## Ba2Sr6Au in Fm-3m
HSE03 results
remark: doubtful
density of states within about 0.2 eV of the Fermi energy: 1.132 states/eV per atom

## MgZr2Au3, (101) film, thickness ≈ 12 Å, indexed as {301} in the underlying tetragonal cell
optPBE-vdW results
WF: 4.15 eV

## In4NP3 in Amm2, neutral In vacancy (next to 4 P), 32-atom cell, from the pure elements
GGA-PBEsol results
energy of formation: 1.53 eV

## trigonal MgYAl4 in #164, Au_Mg defect, 1/6 substitution
AM05 results
density of states within about 0.4 eV of the Fermi energy: 0.448 states/eV per atom

## monoclinic YAlGe2O7 in #5, neutral O_i defect, 33-atom cell, μi = μi(pure element)
HSE results
energy of formation: 1.40 eV

## Na2NiPbO4 in P2/m, neutral H interstitial, 32-atom cell, from the pure elements
GGA-PBEsol results
energy of formation: 0.11 eV

## cubic Ti6Al2C in #225
GGA-PBEsol results
density of states within about 0.4 eV of the Fermi energy: 1.067 states/eV per atom
electron spin polarization in an energy window around EF: -4.31 %
highest spin moment of any atom: 0.149 μ_B

## TaVRuAl in F-43m, neutral Ta vacancy, 32-atom cell
MS0 results
remark: doubtful: the moment doesn't fit the electron count, so bands are partly filled on this k-mesh
computed electronic gap between occupied and empty levels: 0.000 eV

## GeAsSe, P_As defect in a sheet, 1/12 substitution
HSE results
computed widest gap in the density of states around EF: 1.532 eV
computed electronic gap between occupied and empty levels: 1.532 eV

## tetragonal V2NiCu in #123, (110) surface, t_film = 3.5 Å
r2SCAN+rVV10 results
surface energy σ: 2.78 J/m^2

## monoclinic Sc4AuSe3 in #13, (110) surface, t_film = 9.8 Å
r²SCAN results
surface energy σ: 1.11 J/m^2

## tetragonal HfVGe in #129, (100) surface, t_film = 3.7 Å
GGA-PBEsol results
surface energy σ: 2.53 J/m^2

## rhombohedral Sb4Te3 in #166, Zr_Sb defect (6-fold site), 1/16 substitution
HSE results
remark: doubtful: it includes the strain energy of another functional's geometry
substitution energy E_sub: -1.81 eV

## BaMg2S3 in Immm, (010) surface, 10.3 Å film
HSE results
computed lowest direct band-gap energy E_dir: 3.080 eV

## monoclinic Hf2PdSi2 in #12, Ge_Si defect (next to 5 Hf, 3 Pd and 1 Si), 1/12 substitution
r²SCAN results
substitution energy E_sub: 0.55 eV

## tetragonal Sc2AgGa in #123, (110) surface, t_film = 9.3 Å
r2SCAN+SOC results
surface energy σ: 1.28 J/m^2